First-principles data

DFT-r2SCAN predicts that Ti on Hf's site next to interstitial O in monoclinic HfO2 [P21/c] (charge 0, on the O site with 3 Hf at 2.04 to 2.14 Å) (remark: such values missed their lab check) has an O 1s XPS binding energy shift from the pristine host (initial-state approximation, one atom 3.0 Å away from the defect center) of -0.13 eV, an O 1s XPS binding energy shift from the pristine host (initial-state approximation, one atom 3.2 Å away from the defect center) of 0.12 eV, an O 1s XPS binding energy shift from the pristine host (initial-state approximation, one atom 3.3 Å away from the defect center) of 0.12 eV, an O 1s XPS binding energy shift from the pristine host (initial-state approximation, one atom 3.4 Å away from the defect center) of -0.05 eV, an O 1s XPS binding energy shift from the pristine host (initial-state approximation, one atom 3.5 Å away from the defect center) of -0.04 eV and an O 1s XPS binding energy shift from the pristine host (initial-state approximation, one atom 3.8 Å away from the defect center) of -0.15 eV.
DFT-r2SCAN gives interstitial F in alpha-quartz SiO2 [P3221] (charge -1) (remark: such values missed their lab check) an O 1s XPS binding energy shift from the pristine host (initial-state approximation, one atom 3.0 Å away from the defect center) of -0.79 eV and an O 1s XPS binding energy shift from the pristine host (initial-state approximation, one atom 3.4 Å away from the defect center) of -2.14 eV.